Computed values

Crystal & Symmetry & Case & Theory & Remark & Result & expt. \\
\hline
Ta₅Pd₂ & I4/mmm, no. 139 & +1.2% uniaxial strain along [100] & DFT-PBEsol & - & cell volume per atom 16.8 A^3/atom & - \\
Pd3Cd & Pm-3m & - & WC & doubtful & average band velocity magnitude at EF 3.436 10⁵ m/s & - \\
AlSi4Mo5 & P4/mmm & - & DFT-r2SCAN & - & calculated density 7.231 g/cm^3; mean nearest-neighbour distance 2.624 Å; a-axis lattice constant 2.991 Å; cell length c 15.89 Å; average first-shell bond length around the Si site 2.736 Å & - \\
Ti₄Ir₂Co₄NiPtAl₄ & I-42m, no. 121 & +1% uniaxial strain along [001] & DFT-PBEsol & - & magnetic moment per atom 0.18 μB per atom & - \\
Zr5SnN8 & F-43m & - & DFT-r2SCAN & - & bulk modulus 210 GPa & - \\
Zr₂SOH₂Br₂ & Pm, no. 6 & +1.2% shear strain between [100] and [010] & r2SCAN+D3(BJ) & - & mean nearest-neighbour distance 2.247 Å; minimum first-shell distance around S 2.568 Å; d_max from S to its first coordination shell 2.673 Å & - \\
In3VO7 & R3m & - & DFT-HSE06 & - & computed VBM–CBM gap 4.27 eV & - \\
SrRuTeO₆ & P-31m, no. 162 & - & N12 & - & E_f -1.41 eV atom⁻¹ & - \\
CoGe2 & P42/mnm & - & DFT-r2SCAN & - & a-axis lattice constant 5.639 Å; cell length c 3.117 Å; calculated density 6.842 g/cm^3; mean nearest-neighbour distance 2.281 Å; minimum first-shell distance around Ge 2.281 Å; d_max from Ge to its first coordination shell 2.311 Å & CoGe2 (face-centered orthorhombic): density = 7.5 g/cm³ \\
Bi₃S₄ & R-3m, no. 166 & - & rVV10 & without LO-TO splitting & ω_max(Γ) 237 cm^-1 & - \\
CTe2 & P42/mnm & - & M06-SX & - & computed lowest direct bandgap 1.825 eV & - \\
Ir₃Al & I4/mcm, no. 140 & +2% biaxial strain in the (001) plane & DFT-r2SCAN & - & electronic density of states near the Fermi level (within about 0.2 eV) 0.756 states/eV per atom; strain energy 14.82 meV per atom; average in-plane normal stress (+ tensile, − compressive) 7.693 GPa & - \\
Cu₈In₃Sn & R3m, no. 160 & - & DFT-r2SCAN & - & computed VBM–CBM gap 0.00 eV & - \\
ZnAuAlTe₄ & I-4, no. 82 & - & PET-OMAD-S (machine-learned potential) & - & G_Hill 5.52 GPa; Young's modulus (Voigt–Reuss–Hill average) 15.81 GPa; C11 41.00 GPa; C12 37.76 GPa; C13 33.87 GPa; C33 56.38 GPa & - \\
SrMg₄O₅ & C2/m, no. 12 & +4.5% biaxial strain in the (001) plane & DFT-PBEsol & - & computed VBM–CBM gap 3.31 eV & - \\
TiAuB & P-3m1 & - & MACE-MPA-0 (machine-learned potential) & - & cell volume per atom 13.6 A^3/atom & - \\
1T-palladium diselenide & P-3m1, no. 164 & - & DFT-r2SCAN & doubtful: it includes the strain energy of another functional's geometry & E_f -0.30 eV atom⁻¹ & - \\
RuPt & Pm-3m & - & DFT-r2SCAN & doubtful: the cell is unstable against strain in DFT & C11 156.0 GPa; C12 345.9 GPa; C44 195.3 GPa & - \\
Ta₆MoW₄Cu & Imm2, no. 44 & - & EAM (force field) & - & softest optical mode frequency at q = 0 (negative if unstable) 70.78 cm^-1 & - \\
TaPd₇ & I4/mmm, no. 139 & +3% biaxial strain in the (110) plane, other dimensions held & GFN1-xTB (tight binding) & - & strain energy 28.96 meV per atom; average in-plane normal stress (+ tensile, − compressive) 9.212 GPa & - \\
GeTe₃ & P4/mmm, no. 123 & - & revTPSS & - & E_f 0.04 eV atom⁻¹ & - \\
Ba8Cd3Cu3Zn2 & P1 & - & HSEsol & - & electronic density of states near the Fermi level (within about 0.4 eV) 0.778 states/eV per atom & - \\
Cd3ZnS3Se & Amm2 & - & DFT-HSE06 & - & strong-absorption edge at α = 10 × 10⁴ cm⁻¹ 3.362 eV; optical reflectivity at a wavelength of 589 nm 21.29 %; refractive index at a wavelength of 589 nm 2.710; k (589 nm) 0.082; refractive index at a wavelength of 193 nm 2.923; k (193 nm) 1.497 & - \\
ordered Sn₀.₂₅Ge₀.₅Si₀.₂₅Se₂ & P-4, no. 81 & -0.5% biaxial strain in the (100) plane & PBEsol+D3 & - & computed lowest direct bandgap 1.725 eV & - \\
VWMo₂Se₈ & Imm2, no. 44 & - & r2SCAN+D3(BJ) & - & E_f -0.72 eV atom⁻¹ & - \\
BeMnTe2 & I-42d & - & HLE17 & - & direction-averaged hole mass mh (harmonic mean) 0.619 m_e; highest spin moment of any atom 4.439 μ_B & - \\
ZrGe (zirconium monogermanide) & P6₃/mmc, no. 194 & - & MACE-MPA-0 (machine-learned potential) & doubtful: it relaxed to a cell whose proportions differ from the given one's by over 8% & cell volume per atom 20.5 A^3/atom & - \\
C₆H₁₂P₂O₈ & P-1, no. 2 & - & rVV10 & - & me* 1.63 m_e & - \\
KNa₂VO₄ & I-42m, no. 121 & - & PET-MAD-S 1.6 (machine-learned potential) & - & G_Hill 20.23 GPa; Young's modulus (Voigt–Reuss–Hill average) 52.97 GPa; C11 107.6 GPa; C12 23.79 GPa; C13 34.43 GPa; C33 46.21 GPa & - \\
C₅H₈O₃ & C2/c, no. 15 & - & optB88-vdW & - & computed VBM–CBM gap 6.32 eV & - \\
Sr₂N₂S & C2/c, no. 15 & on the lattice of Ca2N2S & DFT-r2SCAN & - & electronic density of states near the Fermi level (within about 0.4 eV) 0.526 states/eV per atom & - \\
Ti₂CoCu & P4/mmm, no. 123 & - & MACE-MPA-0 (machine-learned potential) & - & softest optical mode frequency at q = 0 (negative if unstable) 57.83 cm^-1 & - \\